C14H12BrNO (P21) by r2SCAN+rVV10 shifted to the HSE06 gap => refractive index at 589 nm for light polarized along b 1.68, refractive index at 589 nm in a direction 21° from the a axis 1.88, n (λ = 589 nm, E at 35° to c) 2.29
HfTiSe4 (P2/m) by r2SCAN+rVV10 => theoretical min. direct gap 0.21 eV, theoretical electronic band gap E_g with SOC included 0.00 eV
Rb4Se8SmTm3 (R-3m) by r2SCAN+rVV10 shifted to the HSE06 gap => ordinary refractive index at 589 nm 2.46, refractive index along the c axis at 589 nm 2.31
BrFINp (R3m) by HSE06 => theoretical band gap 3.2 eV
NSc2SnTi (P4/mmm) by r²SCAN => D(E_F) 0.44 per eV per atom
Fe2Na2NpO6 (Cm) by r2SCAN+U => enthalpy of formation -2.2 eV per atom
Co2Br3Cl (Pmm2) by r2SCAN+U+rVV10 => a-axis electron effective mass 4.6 m_e, m_e* along b 8.9 m_e, electron m* (∥ c) 30 m_e
C28H34N4O2 (P-1) by r2SCAN+rVV10 => average volume per atom 8 Å³ per atom
CaLa3C (P21/c) by r²SCAN => electron occupation of the 5d subshell per lanthanum atom 2.2, occupied La 5d band centre relative to E_F -1.31 eV, electron occupation of the 4f subshell per lanthanum atom 0.1, occupied La 4f band centre relative to E_F -1.26 eV, electron occupation of the 2p subshell per carbon atom 3.1, occupied C 2p band centre relative to E_F -1.85 eV
H2SSr2 (P-3m1) by r2SCAN shifted to the HSE06 gap => ordinary refractive index at 589 nm 1.98, refractive index along the c axis at 589 nm 2.01
As2MnO7Zn (P21/c) by r2SCAN+U => electron effective mass in a direction tilted 10 degrees from the perpendicular to the ab plane 0.33 m_e, electron effective mass m_e* at 10° from a 0.36 m_e, m_e* along b 0.38 m_e
Cu4MgMnZn2 (P4/mmm) by r²SCAN => incompressibility 111 GPa
BaIr4Se8 (C2/m) by r2SCAN shifted to the HSE06 gap => theoretical onset energy in excess of the band gap E_g 0.28 eV, direct absorption edge (α = 10 μm⁻¹) 1.90 eV, direct absorption coefficient at 589 nm 12 per μm, theoretical maximum power conversion efficiency of a 0.5 μm thick solar cell from direct absorption 24.4 %
Ba2NpO6Ru (Fm-3m) by r²SCAN => CBM effective mass 2.50 m_e
CuI3RbTl (Cmcm) by r2SCAN+rVV10 => average volume per atom 38 Å³ per atom
NP2Ru2Sr2 (C2/m) by r²SCAN => magnitude of e²qQ/h at the Ru site 19.4 MHz, highest-frequency Ru NQR line 5.28 MHz, zz component of the P electric-field-gradient tensor in its principal axis system -2.82 ×10²¹ V/m², asymmetry parameter of the electric field gradient at P 0.55, zz component of the N electric-field-gradient tensor in its principal axis system 1.34 ×10²¹ V/m², asymmetry parameter of the electric field gradient at N 0.77
Co4GaGe3Sc2 (P-4m2) by r²SCAN => magnitude of e²qQ/h at the Ga site 23.3 MHz, highest-frequency Ga NQR line 11.7 MHz
MgSnTb (I4/mmm), 119Sn Mössbauer effect by r²SCAN => tin isomer shift referenced to SnO2 or CaSnO3 1.84 mm/s, Sn quadrupole splitting -0.55 mm/s, zz component of the Sn electric-field-gradient tensor in its principal axis system 6.62 ×10²¹ V/m², asymmetry parameter of the electric field gradient at Sn 0.00
Ta6W5Cr (Immm) by r²SCAN => average Bader charge of Ta 0.65 e, average Bader charge of W -0.80 e, average Bader charge of Cr 0.07 e
CaIrAsO6 (P-31c) by r²SCAN => average Bader charge of Ca 1.68 e, average Bader charge of Ir 2.07 e, average Bader charge of As 2.81 e, average Bader charge of O -1.09 e
Au3Ba3Zn2 (Cmcm) by r²SCAN => absorption cross section per particle volume (C_abs/V) for a small sphere immersed in water, 400 to 700 nm 37 μm²/μm³, absorption cross section per particle volume (C_abs/V) for a small sphere immersed in water, 700 to 1350 nm 6.4 μm²/μm³
AlF6NaV (P-31c) by r2SCAN + spin-orbit coupling => μ_orb of V (spins ∥ c) -0.028 μB, orbital moment of V for a-axis magnetisation -0.025 μB
BaIn6 (P4/nbm) by r²SCAN => electron occupation of the 5p subshell per barium atom 5.9, occupied Ba 5p band centre relative to E_F -14.00 eV, electron occupation of the 5s subshell per indium atom 1.2, occupied In 5s band centre relative to E_F -5.33 eV, electron occupation of the 5p subshell per indium atom 2.1, occupied In 5p band centre relative to E_F -2.76 eV
AsBaPd3 (P4/nmm) by r²SCAN => electron occupation of the 4p subshell per arsenic atom 3.9, occupied As 4p band centre relative to E_F -3.62 eV